{"compound": "chalcopyrite BeSiAs2", "system": "(0 0 1) facet, terminated by half a plane of As over BeSi", "method": "DFT-r2SCAN", "surface relaxation Δz of the outer As atoms (relative to the slab center, outward positive) [Å]": 0.06}
{"compound": "tetragonal La2PS", "space_group": "P4/mmm", "system": "(1 0 0) facet, terminated by half a plane of LaP over LaS", "method": "r²SCAN+rVV10", "surface relaxation Δz of the outer La atoms (relative to the slab center, outward positive) [Å]": -0.24, "surface relaxation Δz of the outer P atoms (relative to the slab center, outward positive) [Å]": -0.07}
{"compound": "C15 YIr2", "space_group": "Fd-3m", "system": "(110) surface, ending in half a plane of Ir over YIr", "method": "DFT-r2SCAN", "surface relaxation Δz of the outer Ir atoms (relative to the slab center, outward positive) [Å]": -0.21}
{"compound": "pilsenite (Bi4Te3)", "system": "(10-14) facet, terminated by half a plane of Te over Bi", "method": "r²SCAN+rVV10", "surface relaxation Δz of the outer Te atoms (relative to the slab center, outward positive) [Å]": 0.02}